Simulation summary

cubic barium zirconate (space group Pm3̄m, no. 221) | r²SCAN | density: 6.170 g/cm³ | mean distance to the nearest neighbour: 2.277 Å | lattice constant a: 4.206 Å | mean distance from the Zr site to its 6 nearest neighbours: 2.103 Å [expt.: density 6.26 g/cm³ (cubic, theoretical (X-ray) density), a = 4.19 Å]
Nb2Mo2S5Se3 (space group P3m1), +1.6% biaxial strain in the (0001) plane | PBE+D3(BJ) (remark: doubtful) | density of states within about 0.4 eV of the Fermi level: 0.381 states/eV per atom
As₄BaCaMg₄ (space group P2/m, no. 10) | GGA-PBEsol (remark: doubtful) | mean electronic relative permittivity: 9.395 | long-wavelength refractive index (mean over directions): 3.065
AlB3As4 (space group Imm2) | PBE+D3(BJ) | formation energy: 0.56 eV/atom
HfRuSi (space group F4̄3m, no. 216) | r²SCAN | density of states within about 0.2 eV of the Fermi level: 1.183 states/eV per atom | mean Fermi velocity: 3.303 10⁵ m/s
BeZnO2 (space group I-42d) | GGA-PBEsol | calculated band gap: 2.70 eV
CoNiO₂ (space group R3̄m, no. 166), biaxial ε∥ = +1.2%, (112̄0) plane | rigid-ion Morse (force field) | energy relative to the unstrained cell: 2.916 meV/atom | mean in-plane stress, positive in tension: 4.094 GPa
Ga₃InS₄ (space group P3m1, no. 156) | PBE+D3(BJ) | hole mass (harmonic mean over directions): 0.364 m_e | shear modulus (Hill average): 20.55 GPa | Young's modulus (Hill average): 51.21 GPa | elastic constant C11: 99.64 GPa | elastic constant C12: 28.86 GPa
Mo₃S₄Se₂, 2D form, in-plane strain: -1%, biaxial | DFT-LDA (remark: doubtful) | ionization potential: 6.17 eV
bismuth oxyfluoride (BiOF) (space group R3̄m, no. 166), biaxial ε∥ = -1.2%, (0001) plane | GGA-PBEsol | lowest optical phonon at the zone centre (negative if imaginary): 66.85 cm⁻¹ | mean electronic relative permittivity: 4.757 | long-wavelength refractive index (mean over directions): 2.181 | birefringence (extraordinary less ordinary index): -0.171 [expt.: unstrained BiOF (zavaritskite, P4/nmm): refractive index 2.213 (at 589 nm)]
O₄SiSn (space group F4̄3m, no. 216) | PBE+U | bulk modulus: 105 GPa
4H-silicon carbide, biaxial ε∥ = +2%, (0001) plane | GGA-PBE | hole mass (harmonic mean over directions): 0.510 m_e | energy relative to the unstrained cell: 14.43 meV/atom | mean in-plane stress, positive in tension: 10.66 GPa [expt.: unstrained SiC (4H, P63mc): hole mass 1 m_e (300 K)]
As₄Ga₅P₂Sb (space group R3, no. 146) | GGA-PBEsol | volume: 23.0 Å³/atom
iron (Fe) (space group Fm3̄m, no. 225) | GGA-PBEsol (remark: doubtful) | density of states within about 0.2 eV of the Fermi level: 1.599 states/eV per atom | mean Fermi velocity: 3.787 10⁵ m/s | shear modulus (Hill average): 196.4 GPa | Young's modulus (Hill average): 488.3 GPa | elastic constant C11: 474.8 GPa | elastic constant C12: 237.8 GPa [expt.: Fe (Im-3m): shear modulus 81.6 GPa (293 K), Young's modulus 211.4 GPa (293 K, soft)]
Ti (space group Im-3m) | r²SCAN (remark: doubtful: the cell is unstable against strain in DFT) | elastic constant C11: 87.65 GPa | elastic constant C12: 123.2 GPa | elastic constant C44: 43.20 GPa
C₃GeSn₄ (space group Amm2, no. 38) | r²SCAN | volume: 19.0 Å³/atom